First-principles data

According to ωB97M-V//r²SCAN+rVV10, the reaction SiCl2(g) + CH3* → CH2(SiHCl2)* (insertion in a surface bond) at a surface Si atom at a step's edge on 4H-SiC(000-1) with bilayer-height steps and H termination away from the reaction site (with an H-terminated Si neighbour, 2.62 nm² supercell) (remark: not checked against measurements) has a transition-state energy relative to the adsorbed state of 2.36 eV, an E_TS − E(separated reactants) of 1.75 eV, an E_a,rev of 3.55 eV and an overall activation energy, largest rise from any state to a later one of 2.36 eV.

At the PBEsol on rescaled r²SCAN geometries level, a free-standing 1.84 nm thick (010) film of NiSi [Pnma] (11 atomic layers, with 3.5 O atoms/nm² adsorbed in an ordered layer on the top face) shows a Fermi-level DOS normalized per conductor atom of 0.326 states/(eV atom).